Calculated properties

At the DFT (r2SCAN) level, Hf5MoN6 (C2/m) shows a magnetic moment per atom of 0.00 Bohr magnetons per atom.

According to r²SCAN+rVV10, ZnTe (P6422) has a magnetic moment per atom of 0.00 Bohr magnetons per atom.

At the DFT (r2SCAN) level, eta-Nb3Fe3N shows a magnetic moment per atom of 1.00 Bohr magnetons per atom.

According to DFT (r2SCAN), Fe4Al3 (P1) (remark: the magnetic order is undecided) has a magnetic moment per atom of 0.00 Bohr magnetons per atom.

At the DFT (r2SCAN) level, ordered BeSn0.5Si0.5P2 (I-4) shows a magnetic moment per atom of 0.00 Bohr magnetons per atom.

At the r²SCAN+rVV10 level, Nb2C (P-3m1) shows a magnetic moment per atom of 0.00 Bohr magnetons per atom.

At the DFT (r2SCAN) level, beta-NiAl shows a magnetic moment per atom of 0.00 Bohr magnetons per atom.

At the DFT (r2SCAN) level, LiMn2Al8 (Pbam) shows a magnetic moment per atom of 0.37 Bohr magnetons per atom.

At the DFT (r2SCAN) level, BaInSn (P63/mmc) shows a magnetic moment per atom of 0.00 Bohr magnetons per atom.

At the DFT (r2SCAN) level, AgZn2InTe4 (I-4) shows a magnetic moment per atom of 0.00 Bohr magnetons per atom.

At the DFT (r2SCAN) level, HgAl2O4 (Fd-3m) shows a magnetic moment per atom of 0.00 Bohr magnetons per atom.

According to r²SCAN+U, Zn2FeInTi2(PO4)6 (R3) (remark: the magnetic order is undecided) has a magnetic moment per atom of 0.14 Bohr magnetons per atom.

According to r²SCANh, ordered Sr3Hf0.125Ti0.875O5 (I-4m2) has a magnetic moment per atom of 0.00 Bohr magnetons per atom.

At the r²SCAN+rVV10 level, Sc2GeTe (R-3m) shows a magnetic moment per atom of 0.00 Bohr magnetons per atom.

At the DFT (r2SCAN) level, Rh2CdGa (P4/mmm) shows a magnetic moment per atom of 0.00 Bohr magnetons per atom.

According to DFT (r2SCAN), Y3Ga3Al (Cmcm) has a magnetic moment per atom of 0.00 Bohr magnetons per atom.